Simulation summary

PET-OMat-S (machine-learned potential) run on As1 Co2 Ni2 P3 (Pmm2, orthorhombic) (remark: doubtful: the cell and its end members may not have kept one structure) finished: energy of mixing from CoNiAs2 and CoNiP2 in the Pmma structure = 8.428 meV/atom